Simulation summary

With SevenNet-l3i5 (machine-learned potential), we obtain for FePt6Cd in P4/mmm an elastic stiffness constant C44 of 93.49 GPa, a ν_VRH of 0.361, a longitudinal wave velocity of the polycrystalline aggregate of 4.425 km s⁻¹, an aggregate shear-wave velocity VS of 2.066 km s⁻¹ and a θD from the mean sound velocity of 276.9 K.
Calculations on Sc3SbIn2F14 in Imm2 (at 5 GPa) with PBEsol yield a volume of 14.1 Å^3/atom.
With PBEsol, we obtain for Ca₄GaTaO₈ in Cmmm a volume of 12.7 Å^3/atom.
With PET-OMat-S (machine-learned potential), we obtain for V2CoNi3 in P4/mmm a Voigt–Reuss–Hill shear modulus of 79.80 GPa, a VRH-averaged elastic modulus E of 210.7 GPa, an elastic stiffness constant C11 of 346.0 GPa, an elastic stiffness constant C12 of 91.27 GPa, an elastic stiffness constant C13 of 144.8 GPa and an elastic stiffness constant C33 of 305.4 GPa.
Calculations on GaNF in C2/m with r²SCAN+rVV10 yield an electron effective mass of 0.79 m₀.
Calculations on Ag9Cu in P4/m (+1.5% biaxial strain in the (100) plane) with N12 yield a mean density of states in a window of roughly ±0.2 eV centred on EF of 0.273 states/eV per atom.
Calculations on W₂V₂S₅Te₃ in Pm ((100)-plane biaxial strain: -2.25%, cell clamped out of plane) with r²SCAN+D3(BJ) yield a mean density of states in a window of roughly ±0.4 eV centred on EF of 0.510 states/eV per atom, a ΔE vs. the undeformed cell of 7.855 meV per atom and an average of the two in-plane principal stresses (tension taken as positive) of -2.776 GPa.
Calculations on MgZn₃Se₂Te₂ in Pmm2 with PBEsol yield a lowest optical-branch frequency at the BZ center (negative for an imaginary mode) of 37.30 cm^-1.